First-principles data

a-SiO2 (4.1 OH/nm²), reaction O-H* + HfCl4 → O-HfCl3* + HCl at a full inhibitor layer of pivalic acid (bound by tBuCOOH + OH* → C5H9O2* + H2O; 2.8 per nm²), surface cell area 1.45 nm² by optB88-vdW//r2SCAN+rVV10 (remark: not checked against measurements; one patch of a glass that a learned potential made; the slab has a lower form) => transition-state energy (relative to the separated reactants) -0.60 eV, activation barrier (from the adsorbed state) 0.57 eV, shift of the transition-state energy by the inhibitor (inhibited less uninhibited surface, each at its best site) 0.09 eV, reaction energy (from the separated reactants to the adsorbed products) -0.75 eV, reaction energy (from the separated reactants to the separated products) -0.81 eV
a-HfO2 (6.7 OH/nm²), reaction O-H* + Hf(OtBu)4 → O-Hf(OtBu)3* + tBuOH (Hf(OtBu)4 = tetrakis(tert-butoxo)hafnium) at a full inhibitor layer of acetylacetone (enol) (bound by Hacac + OH* → C5H7O2* + H2O; 3.3 per nm²), less one molecule per cell,, surface cell area 1.19 nm² by HSE06-D3(BJ)//r2SCAN+rVV10 (remark: not checked against measurements; a surface atom is drawn up, over an unknown barrier; an unconfirmed saddle; one patch of a glass that a learned potential made) => transition-state energy (relative to the separated reactants) 1.07 eV, shift of the transition-state energy by the inhibitor (inhibited less uninhibited surface, each at its best site) 3.20 eV